We ran r2SCAN on the (001) surface of CrRh2 (space group I41/amd) (5.6 Å film) (remark: doubtful: it includes the strain energy of another functional's geometry) and found that its surface energy is 2.44 J/m².